According to PBEsol, Mn3Ga(10-10) in P63/mmc (4.4 Å thick film) (remark: not the ground state; doubtful) has a mean distance to the nearest neighbour of 2.366 Å, a distance between the film's outermost nuclei of 3.230 Å and a shortest distance between two atoms of 2.323 Å. At the LDA level, a freestanding sheet of SnPS3 in R-3 (layer count 2) shows a mean electron effective mass of 0.76 m_e. According to HSE06, Ba2CuAsO in P21/m has a mean distance from Ba to its 2 nearest neighbours of 2.761 Å. According to PBEsol, SrRh2Sn2 in I4/mmm has a density of states within about 0.2 eV of the Fermi level of 0.407 states/eV per atom. According to HSE06, In4GaPAs4(010) in Cm (8.4 Å thick film) has a mean distance to the nearest neighbour of 2.521 Å, a distance between the film's outermost nuclei of 7.038 Å and a shortest distance between two atoms of 2.338 Å. At the LDA level, a freestanding sheet of ScSbS3 in P21/m (layer count 2) shows a calculated smallest direct gap of 1.026 eV. According to LDA, a film, in (110) orientation, of MgScAu2 (roughly 9 Å in thickness, outermost Au sites occupied by Zn) has a density of states within about 0.2 eV of the Fermi level of 0.711 states/eV per atom. At the r2SCAN level, MgAlGaO4 in Imma shows an elastic Debye temperature of 720.3 K. At the r²SCAN+D3(BJ)-ATM level, Zr3AlN in Cmcm shows a density of states within about 0.4 eV of the Fermi level of 0.550 states/eV per atom. At the PBEsol level, Na substituting for Ag in Ag2InSnTe4 in I-42m (1 in 8) shows a density of states within about 0.4 eV of the Fermi level of 0.274 states/eV per atom. At the SOGGA11 level, Ni incorporated on the Co sublattice (NiCo) (3-fold site) in Mn2Co21B6 in Fm-3m (on 1 of 21 sublattice sites) (remark: doubtful: it includes the strain energy of another functional's geometry) shows a substitution energy of 0.00 eV. According to HSE06, the neutral Na vacancy (VNa) in Na2TlPS4 in I-42m (simulation box of 32 atoms) has a calculated widest gap near the Fermi level of 3.649 eV and a calculated gap between filled and empty levels of 0.000 eV. At the r2SCAN level, B incorporated on the N sublattice (BN) (next to 2 Nb and 4 Ti) in Ti3Nb2C2N3 in I4/mmm (on 1 of 15 sublattice sites) shows a lattice constant a of 3.079 Å, a lattice constant c of 21.78 Å, a mean distance from the doped site to its 6 nearest neighbours of 2.166 Å and a change in volume per atom of 0.573 %. At the HSE06 level, neutral interstitial In (In_i) in Pt8In2P in P4/mmm (33 atoms per supercell, pure elements as reference) (remark: doubtful: it includes the strain energy of another functional's geometry) shows a formation energy of 2.55 eV. At the TASK level, SrEu2Ag6Si6 in Fmmm shows a net magnetic moment of 0.91 μB/atom. According to optPBE-vdW, the (11-20) surface of W3MoC4 in P-6m2 (7.2 Å film) (remark: doubtful: it includes the strain energy of another functional's geometry) has a surface energy of 3.81 J/m2.